Simulation summary

LAK on r²SCAN geometries run on amorphous In-Ga-Zn-O (In:Ga:Zn = 2:1:1), O atom (bonded to 3 In; 3.95 Å from the defect) at an O vacancy (charge 0; the missing O was bonded to 3 In and 1 Zn; nearest metals In at 1.8 Å, In at 2.0 Å, Zn at 2.1 Å, In at 2.6 Å and Ga at 3.3 Å) (remark: such values missed their lab check; a learned potential made the glass) finished: ¹⁷O QCC (C_Q) = 4.16 MHz
r²SCAN+rVV10 run on wurtzite Al0.83Sc0.17N with Gd on 12.5% of the cation sites, stress-free, one quasi-random Al34Sc8Gd6N48 cell finished: effective coordination number of N = 3.6, mean bond length at N sites = 1.946 Å
DFT-LDA run on multilayer MoS2 (layers: 5, stacking: AbA BaB AcA CbC BcB), registry given bottom first, anions in caps (remark: not checked against measurements) finished: lattice const. (fixed to the 1L value) = 3.120 Å, change in electrostatic potential from the bottom vacuum to the top vacuum = -166.1 mV, out-of-plane dipole moment per unit area P_2D (positive upward) = -1.471 pC/m
LAK on r²SCAN geometries run on amorphous In-Ga-Zn-O (In:Ga:Zn = 1:3:6), Zn atom (bonded to 5 O; to 4 O without the defect; 3.43 Å from the defect) at an O vacancy holding one H (charge -1; as H on metal; the missing O was bonded to 2 Ga and 2 Zn; nearest metals Ga at 1.3 Å, Zn at 1.8 Å, Zn at 2.0 Å, Zn at 3.1 Å and Ga at 3.6 Å) (remark: such values missed their lab check; a learned potential made the glass; metals trap two of the electrons, and in HSE06 such forms are almost never as stable as charge +1; includes a lasting rearrangement of the glass) finished: ⁶⁷Zn quadrupolar coupling constant C_Q = 18.0 MHz
r2SCAN meta-GGA run on amorphous form of InGaZnO4, In atom (bonded to 6 O at 2.04 to 2.64 Å), no defects, quench #6 (remark: such values missed their lab check, which had only other elements; a learned potential made the glass) finished: ¹¹⁵In quadrupolar coupling constant C_Q = 157 MHz, asymmetry parameter η of the electric field gradient tensor = 0.33
PBE0-D3(BJ)//ωB97X-D3(BJ) run on gas-phase dissociative ionization e⁻ + AlMe(SiMe3) → AlMe + SiMe3⁺ + 2 e⁻ (remark: not checked against measurements) finished: thermodynamic threshold (T = 0 K) = 7.77 eV
CCSD(T)//ωB97X-D3(BJ) run on gas-phase dissociative electron attachment e⁻ + Mo(O)EtCl → MoOCl⁻ + C2H5 (remark: not checked against measurements; some of this molecule's thresholds have a large triples correction; a ground state's spin is unsure) finished: thermodynamic threshold (T = 0 K) = 1.19 eV
HSE06 hybrid DFT run on β-Ga2O3, C–H defect pair (C_O–H_i), charge 0, spin 1/2, on the O site with 3 Ga at a mean 1.91 Å, about Cs symmetry, nucleus: O with 4 Ga at 1.87 to 2.09 Å, 2.87 Å from the atom with the most spin, mean of 2 alike (remark: this charge is never the stable one) finished: atomic p spin population ρ_p (PAW sphere) = 0.023 electrons